[r2SCAN+rVV10] (Hf₀.₅₃Ti₀.₂₅Si₀.₂₂)O₂ glass (remark: a learned potential made the glass; this method failed its lab check; its conductivities tend to be low): Allen-Feldman thermal conductivity (600 K) = 0.932 W/(m K)
[r2SCAN+rVV10] Ge-Se-Te-In glass (26 at.% Se, 19 at.% Te and 11 at.% In, balance Ge) (remark: a learned potential made the glass): harmonic heat capacity (500 K) = 0.275 J/(g K), harmonic heat capacity (600 K) = 0.276 J/(g K)
[DFT-r2SCAN] amorphous Ni55Ir18P18Ta9 (remark: a learned potential made the glass): harmonic heat capacity (500 K) = 0.272 J/(g K), harmonic heat capacity (600 K) = 0.275 J/(g K)
[DFT-r2SCAN] amorphous Si77Zr15B8 oxynitride with 55% N (remark: a learned potential made the glass): static dielectric constant = 8.709
[DFT-r2SCAN] amorphous Sb40Ge14Se46 (remark: a learned potential made the glass): static dielectric constant = 20.261
[r2SCAN with HSE06's shift] Sb-Se-Ge glass (38 at.% Se and 24 at.% Ge, balance Sb) (remark: a learned potential made the glass; this method failed a lab check: Tauc gap, between like materials): computed Tauc gap = 0.602 eV
[r2SCAN+rVV10] silicon aluminum boron oxide glass (Si₀.₅₂Al₀.₃₅B₀.₁₃O₁.₇₆) (remark: a learned potential made the glass): harmonic heat capacity (500 K) = 1.01 J/(g K), harmonic heat capacity (600 K) = 1.08 J/(g K)
[r2SCAN+rVV10] zirconium barium oxide glass (Zr₀.₆₂Ba₀.₃₈O₁.₆₂) (remark: a learned potential made the glass; this method failed its lab check; its conductivities tend to be low): Allen-Feldman thermal conductivity (600 K) = 0.711 W/(m K)
[r2SCAN+rVV10] Se-Te-Ge glass (25 at.% Te and 13 at.% Ge, balance Se) (remark: a learned potential made the glass; this method failed its lab check; its conductivities tend to be low): Allen-Feldman thermal conductivity (100 K) = 0.123 W/(m K), Allen-Feldman thermal conductivity (150 K) = 0.127 W/(m K), Allen-Feldman thermal conductivity (200 K) = 0.129 W/(m K), Allen-Feldman thermal conductivity (250 K) = 0.130 W/(m K), Allen-Feldman thermal conductivity (400 K) = 0.131 W/(m K), Allen-Feldman thermal conductivity (500 K) = 0.132 W/(m K)
[r2SCAN+rVV10] zirconium tantalum barium lanthanum oxide glass (Zr₀.₅₅Ta₀.₃Ba₀.₁La₀.₀₅O₂.₀₂₅) (remark: a learned potential made the glass): density = 6.438 g/cm³, Young's modulus = 117.051 GPa, mean coordination of the cations = 6.624, mean bond length = 2.217 Å, formation energy = -3.457 eV/atom
[r2SCAN+rVV10] Al₂₂.₈Si₁₅.₂O₅₇.₁N₅ glass (remark: a learned potential made the glass): harmonic heat capacity (500 K) = 0.995 J/(g K), harmonic heat capacity (600 K) = 1.05 J/(g K)
[r2SCAN+rVV10] Hf₃₃.₉Mg₆.₅O₃₀.₄N₂₉.₂ glass (remark: a learned potential made the glass; this method failed its lab check; its conductivities tend to be low): Allen-Feldman thermal conductivity (100 K) = 0.395 W/(m K), Allen-Feldman thermal conductivity (150 K) = 0.535 W/(m K), Allen-Feldman thermal conductivity (200 K) = 0.644 W/(m K), Allen-Feldman thermal conductivity (250 K) = 0.726 W/(m K), Allen-Feldman thermal conductivity (400 K) = 0.860 W/(m K), Allen-Feldman thermal conductivity (500 K) = 0.901 W/(m K)